zircon-type ZrSiO4, Mn(i) center, in the lowest form on its migration path; HSE (remark: not checked against measurements); relaxation volume at charge +3, Fermi level at the top of the valence band: 11.7 Å³; defect relaxation volume in charge state +3 at E_F = E_CBM: 24.9 Å³
alpha-quartz SiO2, Va(Si)–H(i) pair, in its lowest form at each charge; HSE (remark: depends on the cell's size; not checked against measurements); relaxation volume at charge -1, Fermi level at the top of the valence band: -50.7 Å³; defect relaxation volume in charge state -1 at E_F = E_CBM: -67.5 Å³; gradient of formation energy against tensile biaxial strain, (001) plane, charge -1, p-type limit (E_F at VBM): 112 meV/%; strain derivative of the defect formation energy for uniaxial stress along [100] (tensile strain positive), charge state -1, E_F at the VBM, minimum over defect orientations: -9 meV/%; strain coefficient of the formation energy (tension positive) for uniaxial loading along [100] with free lateral relaxation, most positive over orientations, charge -1, Fermi level at E_V: 90 meV/%